At the r2SCAN meta-GGA level, trigonal La2Au7Al12 (#147) shows an atomic volume of 18.8 Å3/atom.
At the r2SCAN meta-GGA level, hexagonal Ti5Ge3N (#193) shows a worst-axis ρ0λ of 26.9 ×10⁻¹⁶ Ω m².
At the r2SCAN meta-GGA level, cubic LaMgIr4 (#216) shows an atomic volume of 17.9 Å3/atom.
According to r2SCAN meta-GGA, tetragonal cobalt monoboride (#141) has an electronic density of states at the Fermi level N(EF) of 0.38 per eV per atom.